| Formula | Symmetry | System | Functional | Remark | Result |
|---|---|---|---|---|---|
| zinc-blende GaAs | F-43m | Be on Ga's site next to O on As's site, charge 0, atom: Be with 3 As at 2.21 Å, part of the defect | r2SCAN ΔSCF | such values missed their lab check, which had only other elements; one k-point can split like atoms by about 0.3 eV; functionals differ on Be's initial-state shifts | initial-state Be 1s binding-energy shift with respect to the Be_Ga defect with charge -1 0.53 eV; final-state screening term in ΔE_B(Be 1s) relative to Be_Ga(q = -1) 0.19 eV |
| 4H-silicon carbide | - | (Be_Si–B_Si) defect complex, 4H polytype, charge -1, on the Si site with 4 C at 1.89 to 1.90 Å, atom: Be with 3 C at 1.80 Å, part of the defect | r2SCAN ΔSCF | such values missed their lab check, which had only other elements; functionals differ on Be's initial-state shifts | initial-state Be 1s binding-energy shift with respect to the Be_Si defect with charge -2 0.81 eV; final-state screening term in ΔE_B(Be 1s) relative to Be_Si(q = -2) 0.22 eV |